r2SCAN meta-GGA gives vacancy-mediated rhodium diffusion in Ti5Si3 (P63/mcm, no. 193) (on the Ti sublattice, in a pair with one Ti vacancy) a local magnetic moment on Rh in the transition state of 0 μB, a transition-state relaxation volume of 0.8 Å³, a shortest Rh-Si interatomic distance at the saddle point of 2.26 Å and a shortest Rh-Ti interatomic distance at the saddle point of 2.56 Å.